DFT results

gas-phase dissociation ZrEtCl⁺ → ZrEt⁺ (rearranged) + Cl
functional: ωB97M-V//ωB97X-D3(BJ)
remark: not checked against measurements
ΔE of dissociation at 0 K: 4.77 eV

GaN (P63mc), Ti on Ga's site at the inversion domain boundary of the type IDB* on (10-10), charge +1
functional: DFT-r2SCAN
remark: not checked against measurements
ΔE_seg (site adjacent to the fault plane, nearest position, negative = segregation favored): -0.091 eV
minimum segregation energy among sites near the fault, negative if attractive: -0.136 eV

gaseous TiEtCl2, name: dichloro(ethyl)titanium
functional: PBE0-D3(BJ)//ωB97X-D3(BJ)
remark: not checked against measurements
first vertical ionization energy: 7.82 eV
adiabatic IP: 7.60 eV
vertical electron affinity: 0.86 eV
adiabatic EA (anion rearranges during geometry optimization): 1.41 eV
vertical detachment energy of the isomerized anion: 1.87 eV

α-PdCl2(110) surface, reaction Pd* + NH3(g) → Pd(NH3)* at a top Pd atom (originally bonded to 4 Cl), 1.55 nm² cell
functional: r2SCAN+rVV10
remark: not checked against measurements
reaction energy for uptake of the ligand: -0.51 eV

clean (0001) surface of ruthenium, reaction [CH3O3S]* + Ru(tmm)(CO)3 → [CH3O3S]Ru(tmm)(CO)2* + CO (Ru(tmm)(CO)3 = tricarbonyl(trimethylenemethane)ruthenium) at a full inhibitor layer of methanesulfonic acid (bound by MeSO3H → CH3SO3* + ½ H2; 5.7 per nm²), 1.57 nm² cell
functional: optB88-vdW//r2SCAN+rVV10
remark: not checked against measurements; a product has no bond to the surface, and might desorb
energy change of reaction from isolated reactants to adsorbed products: 0.00 eV
reaction energy between isolated reactants and isolated products: 0.15 eV

5-atom Co cluster on bare distorted cubic TaN(100), lowest flat-lying form
functional: DFT-PBEsol
remark: the program warned about an electronic state; a soft, vacancy-free slab, unlike the real crystal; the flat form isn't level
minimum Co–Co distance within the cluster: 2.21 Å
nearest-neighbour distance to surface N: 1.79 Å
total Bader charge of the cluster: -0.69 e
cluster-projected net spin moment, Hirshfeld scheme: 5.4 μ_B
cluster–support adhesion energy, E_adh (gas-phase cluster fixed in the adsorbed geometry as reference, positive for binding): 9.68 eV

a free-standing (001) film of 6 cation layers cut from β (C2/m) Ga2O3, indexed on a 12.2 × 3.0 × 5.8 Å cell, 2×1 cell, with 2 HCl taken up on each face per 37 Å² cell
functional: r2SCAN+rVV10
remark: not checked against measurements
mean cation–chlorine bond length for 1-fold coordinated surface chlorine: 2.16 Å
average net Bader charge of Cl with 1 cation neighbor at the surface: -0.58 e
mean surface M–(μ_3-O) bond distance: 1.86 Å
average Bader charge on surface O atoms bonded to 3 cations: -1.29 e
mean surface M–(μ_4-O) bond distance: 2.01 Å
average Bader charge on surface O atoms bonded to 4 cations: -1.31 e

zinc-blende GaAs, gallium vacancy defect adjacent to oxygen replacing arsenic, in its lowest form at each charge
functional: DFT-r2SCAN
minimum principal component of the elastic dipole tensor, charge state -1, Fermi level at the valence band maximum (positive for expansion): -20.8 eV
elastic dipole P_mid (intermediate eigenvalue, positive for outward expansion of the crystal), charge -1, EF = VBM: -15.2 eV
largest principal elastic dipole component, q = -1, Fermi level referenced to and set at the VBM (positive sign for lattice dilation): -5.7 eV

TiC (Fm-3m), randomly placed Cl atoms on C sites, 2.9 per 100 lattice sites, or 6% of the C sites
functional: DFT-PBEsol
electronic density of states at the Fermi energy, N(EF): 0.20 states/(eV atom)

otherwise H-covered diamond(001)-2×1, reaction H(g) + CH3* → CH2* + H2(g) (abstraction by a radical) at a surface C atom, a neighbouring C bears H, 1.01 nm² cell
functional: RPBE//r2SCAN+rVV10
remark: not checked against measurements
adsorption energy before reaction (negative if bound): 0.08 eV
energy of the separated products relative to the separated reactants: -0.35 eV
reaction energy to the adsorbed product state, referenced to the separated reactants, before desorption: -0.34 eV
desorption energy of the gas-phase product: -0.02 eV

bare Ir(111), C atom (bonded to H and 2 C, and to Ir of the surface) of intact adsorbed hexafluoroacetylacetone (enol), coverage 0.98 per nm²
functional: RPBE ΔSCF on r2SCAN+rVV10 geometries
remark: its lab check passed, but had no case like this
C 1s BE (vs. EF, one-point calibration to experiment): 284.38 eV

monoclinic HfO2 (P21/c), tin replacing hafnium adjacent to silicon replacing hafnium, charge -2, atom: Si with 4 O at 1.63 to 1.71 Å, part of the defect
functional: DFT-r2SCAN
ground-state q_Bader(Si): 3.16 e

a-In-Ga-O (cation ratio In:Ga = 3:1), O atom (bonded to 3 Ga at 1.87 to 1.93 Å), defect-free, quenched sample 2
functional: DFT-r2SCAN
remark: such values missed their lab check; a learned potential made the glass
¹⁷O C_Q: 7.32 MHz
quadrupolar asymmetry parameter ηQ: 0.12

gas-phase ion-pair formation e⁻ + Hguan → guan⁺ (rearranged) + H⁻ + e⁻, parent molecule: N,N'-diisopropyl-N'',N''-dimethylguanidine, guan: the neutral radical of the N,N'-diisopropyl-2-dimethylamidoguanidinato ligand
functional: ωB97M-V//ωB97X-D3(BJ)
remark: not checked against measurements
thermodynamic threshold energy at 0 K: 8.80 eV

a free-standing (010) film of 5 cation layers cut from antipolar orthorhombic (Pbca) ZrO2, indexed on a 10.1 × 5.3 × 5.1 Å cell, bare
functional: one-shot HSE06 on r2SCAN+rVV10 orbitals and geometries
remark: this method missed its lab check; the k-mesh can miss a band edge
ionization energy (IE) from the bulk VBM to the mean vacuum level of the two faces: 9.68 eV

H2/MoSi2(110) (tetragonal phase, Mo/Si-terminated)
functional: rev-vdW-DF2
remark: this method missed its lab check
Ead (negative = bound): -0.61 eV

Si2N2O in the amorphous state, reaction Si-O + HF → Si-F + H-O of one molecule with one Si-O bond, at one 1.63 Å bond picked for a low transition state, with the attacked Si bonded to 3 O and 1 N, and the leaving O to 2 Si at an angle of 120° to the bond
functional: r2SCAN+rVV10
remark: a learned potential made the glass; the attacked bond doesn't fully break
ΔZPE‡ relative to the separated gas molecule and glass host: -0.01 eV
zero-point energy correction to the reaction energy (relative to the free gas and the empty glass): 0.12 eV

the hcp Ru(0001) / C40 VSi2(0001) junction, listed from the bottom up, matched at 3:1 surface cells, strained by up to 1.7%, close-packed rows parallel
functional: LAK + Landauer transport
remark: the same calculation in r2SCAN missed its lab check on sharp joins of pure metals; an idealized interface
RA product: 2.96 fΩ m²
mean electron reflection probability for incidence from the lower Ru: 87.6 %
R̄ for electrons incident from the upper VSi2: 39.8 %
Landauer–Büttiker conductance per unit area: 0.2154 ×10¹⁵ S/m²

gas-phase reaction La(OMe)3 → La(OMe)2 + OMe
functional: a collision-limit estimate on r2SCAN-D4//PBE0-D3(BJ)
remark: not checked against measurements
upper-limit estimate of log10(k∞ / s⁻¹) at T = 200 °C: -29.1
upper-limit estimate of log10(k∞ / s⁻¹) at T = 300 °C: -20.9
upper-limit estimate of log10(k∞ / s⁻¹) at T = 400 °C: -15.1

gaseous iPr-amd, name: the neutral radical of the N,N'-diisopropylacetamidinato ligand
functional: r2SCAN-D4//ωB97X-D3(BJ)
remark: not checked against measurements
first vertical ionization energy: 8.45 eV
adiabatic ionization potential with rearrangement of the cation: 5.69 eV
vertical electron affinity: 1.62 eV
VDE of the anion: 1.91 eV

diamond cubic Si (Fd-3m), sodium at an interstitial site adjacent to platinum on a lattice site, net spin 1 μB at charge +2 and 0 μB at charge +1
functional: HISS
remark: the spin is unsure; the pair isn't bound at some charges; other motions may carry the capture; the carrier changes its orbital on the way; such barriers missed their lab check, and real ones can be far lower
Marcus barrier for conduction-band electron capture by the +2 charge state: 1.97 eV

MoOF adsorbed on Mo(110) already carrying 6.2 O adatoms per square nanometre, 1.12 nm² cell
functional: RPBE//rev-vdW-DF2
remark: the same calculation in rev-vdW-DF2 missed its lab check on clean surfaces; the layer rearranges into a higher form than its reference, and a lower one may exist
Ead (negative = bound): -3.51 eV
adsorption energy difference from the bare surface (positive if weaker): 0.87 eV

the gas-phase ion-pair formation e⁻ + GeMe3(OPh) → GeMe2(OPh)⁺ + CH3⁻ + e⁻
functional: PBE0-D3(BJ)//ωB97X-D3(BJ)
remark: not checked against measurements
thermodynamic threshold energy at 0 K: 9.79 eV

wurtzite GaN with Sc on 58.3% of the cation sites, stress-free, one quasi-random Sc28Ga20N48 cell
functional: r2SCAN+rVV10
Bader charge of Sc (average): 1.89 e
Bader charge of Ga (average): 1.63 e
Bader charge of N (average): -1.78 e

gaseous RhF4, name: rhodium tetrafluoride
functional: ωB97M-V//ωB97X-D3(BJ)
remark: not checked against measurements
first vertical ionization energy: 13.14 eV
vertical electron affinity: 4.75 eV
adiabatic electron affinity (AEA): 5.12 eV
VDE of the anion: 5.44 eV

TiN (Fm-3m), free-standing 0.96 nm diameter [100] nanowire, 32 atoms per repeat, as Ti16N16, 300 K, current along the wire
functional: PBEsol on rescaled r2SCAN geometries
remark: not checked against measurements; its moments gain little, and may vanish with more k-points
ballistic conductance Gb: 10.6 G₀
ballistic conductance per unit area: 1.16 ×10¹⁵ S/m²
ratio of ballistic conductance per cross-sectional area to that of the bulk: 1.02
conductivity relative to bulk at the same constant relaxation time: 0.676
G↑/(G↑ + G↓) in the ballistic limit (↑ = majority spin): 49 %

bare Ru(0001) versus methylated amorphous SiO2 (a model of SiOCH), with 2.8 Si-CH3 and 1.4 OH per nm², initial uptake of tricarbonyl(trimethylenemethane)ruthenium after the inhibitor iodoethane (100 Pa; a layer with a one-molecule gap in each cell wherever it stays), precursor at 10 Pa
functional: transition-state theory on r2SCAN+rVV10 (no better than guessing on published processes)
remark: this method missed its lab check on sticking probabilities; first steps on ideal surfaces, not a film's selectivity; one patch of a glass that a learned potential made; the slab may have a lower form; this approach missed its lab check on selectivity; uptake on Ru(0001) may be too high; uptake on SiOCH may be too low
lg of the substrate-to-substrate uptake rate ratio, Ru(0001) divided by SiOCH, T = 150 °C: 11.0

amorphous InGaZnO4, Ga atom (bonded to 4 O; 3.82 Å from the defect) at an O vacancy (charge +2; the missing O was bonded to 3 In and 1 Zn; nearest metals Zn at 1.7 Å, In at 2.2 Å, In at 2.3 Å, Ga at 3.1 Å and Ga at 3.3 Å)
functional: HSE06 on r2SCAN geometries
remark: such values missed their lab check; a learned potential made the glass; includes a lasting rearrangement of the glass
C_Q(⁷¹Ga): 10.4 MHz

one Rh atom on free-standing monolayer 1T-HfSe2 with two Se vacancies, one in each face and as close as they can be, where it lands
functional: r2SCAN+rVV10
Bader effective charge of Rh, positive for electron loss: -1.09 e
d_min(Rh–Hf): 2.53 Å

Ni(CH3NC(CH3)NCH2)(Me-amd) adsorbed on Al/Ni-terminated NiAl(110), Me-amd: N,N'-dimethylacetamidinate
functional: rev-vdW-DF2
minimum Ni-Ni bond length between adsorbate and surface: 2.47 Å
shortest interfacial Ni–Al bond, adsorbate Ni to surface Al: 2.49 Å
shortest interfacial C–Ni bond, adsorbate C to surface Ni: 2.00 Å
shortest interfacial N–Al bond, adsorbate N to surface Al: 1.93 Å
shortest interfacial N–Ni bond, adsorbate N to surface Ni: 2.11 Å
longest C–N bond in the adsorbed species: 1.48 Å

amorphous SiO2 surface with an OH density of 4.1 nm⁻², reaction O-H* + MoO2Cl2 → O-MoO2Cl* + HCl at a full inhibitor layer of trimethoxy(propyl)silane (bound by Si(nPr)(OMe)3 + H* → SiC5H13O2* + CH4O; 2.8 per nm²), less one molecule per cell,, 1.45 nm² cell, gas at 10 Pa
functional: transition-state theory on ωB97M-V//r2SCAN+rVV10
remark: not checked against measurements; one patch of a glass that a learned potential made; the slab has a lower form; with estimated vibrations
activation energy of the reaction from the adsorbed state, from the local Arrhenius slope at 400 °C: 0.92 eV
log10 of the rate constant from the adsorbed state in s⁻¹ at 400 °C: 6.4
log10 of the reverse rate constant in s⁻¹ at 400 °C: 7.3
Arrhenius desorption energy E_des of the gaseous product, T = 400 °C: 0.32 eV
base-10 logarithm of the product desorption rate constant in s⁻¹ at 400 °C: 12.9
decadic logarithm of the reaction probability per incident molecule at 400 °C: -4.8

bulk CuCl2 crystal (C2/m), etch reaction CuCl2(s) + HI(g) → CuClI(g) + HCl(g)
functional: r2SCAN+rVV10
energy of the overall reaction per atom removed: 1.59 eV